DFT results

SnZrTiS6 (Cm, no. 8) (+1.6% (001) biaxial strain) was studied in rVV10, where its atomic volume equals 22.9 A^3/atom. W3Ta2Ti (P2/m, no. 10) was studied in MACE-MPA-0 (machine-learned potential), where its Hill-averaged shear modulus G_H equals 80.56 GPa, its Young's modulus (Voigt–Reuss–Hill average) equals 218.8 GPa, its isotropic Poisson ratio (VRH) equals 0.358, its polycrystalline P-wave velocity equals 4.780 km/s, its aggregate shear-wave velocity V_S equals 2.250 km/s and its Debye characteristic temperature from elastic data equals 294.9 K. AlIn2Y (P4/mmm, no. 123) was studied in DFT-HSE06, where its ΔH_f equals -0.46 eV per atom. Within DFT-r2SCAN, Zn2Ag2LaBa (P-3m1, no. 164) is found to have a N(E) within ~0.2 eV of E_F of 0.702 states/eV per atom, an isotropically averaged Drude plasma energy of 4.089 eV, an in-plane Drude plasma frequency of 4.717 eV, a free-carrier plasma energy in the c direction of 2.378 eV, an orientationally averaged ρλ figure of merit of 16.88 10⁻¹⁶ Ω m² and an in-plane ρλ product of 13.00 10⁻¹⁶ Ω m².